Calculated properties

| formula | space group | method | total (electronic + ionic) dielectric constant |
|---|---|---|---|
| SbNO | P3₂ | r2SCAN meta-GGA | 9.1 |